Calculated properties

Formula; Symmetry; Theory; Remark; Result
ordered Hf₀.₂₅Zr₀.₇₅Fe₂; R3m; r2SCAN; metallic, and in good metals electrons carry most of the heat; "K/μ 1.58; compressional wave velocity 5.53 km s⁻¹; vt 3.24 km s⁻¹; mean sound velocity vm 3.59 km s⁻¹; T_Debye 436 K; minimum phonon thermal conductivity 1.1 W m-1 K-1"
B2 Ca1 La1 Pd2 Pt6; P6/mmm; r2SCAN; -; "average partial charge on calcium by Bader partitioning 1.49 e; average partial charge on lanthanum by Bader partitioning 1.74 e; average partial charge on palladium by Bader partitioning -0.27 e; average partial charge on platinum by Bader partitioning -0.56 e; average partial charge on boron by Bader partitioning 0.33 e"
MoPd2Cu; P4/mmm; r2SCAN; -; "average partial charge on molybdenum by Bader partitioning 0.72 e; average partial charge on palladium by Bader partitioning -0.44 e; average partial charge on copper by Bader partitioning 0.17 e"
Sc2FeAl8; P4/mmm; r2SCAN; -; "number of 3d electrons per scandium atom in filled states 2.2; scandium 3d band centre (filled states only, Fermi level at zero) -2.10 eV; number of 3d electrons per iron atom in filled states 7.1; iron 3d band centre (filled states only, Fermi level at zero) -2.01 eV; number of 3p electrons per aluminum atom in filled states 2.2; aluminum 3p band centre (filled states only, Fermi level at zero) -3.56 eV"